DFT results

Compound	Symmetry	Case	Theory	Remark	Result
SnV2O6 (tin vanadium oxide)	No. 136	temperature: 300	r2SCAN	without scattering by spins	max. principal κ_L (300 K, BTE, r2SCAN) 6.28 W/m-K; isotropic average of the lattice thermal conductivity tensor at 300 K without isotopic disorder (phonon Boltzmann equation, r2SCAN meta-GGA) 6.22 W/m-K; r2SCAN phonon thermal conductivity in the a direction at 300 K from Boltzmann transport theory 6.28 W/m-K; κ_ph(300 K) parallel to b from the Peierls–Boltzmann equation at the r²SCAN level 6.28 W/m-K; lattice contribution to the c-axis thermal conductivity at 300 K from Boltzmann transport theory at the r2SCAN level 5.88 W/m-K
half-Heusler PdSbY	-	-	r2SCAN	-	max. principal κ_L (300 K, BTE, r2SCAN) 7.14 W/m-K
Na3TlO2	Pnma	-	r2SCAN	-	max. principal κ_L (300 K, BTE, r2SCAN) 3.49 W/m-K
Cu2MgIn2S5 (copper magnesium indium sulfide)	No. 8	-	r2SCAN	-	max. principal κ_L (300 K, BTE, r2SCAN) 6.35 W/m-K; lattice thermal conductivity enhancement on isotopic purification at 300 K (r2SCAN) 0.45 %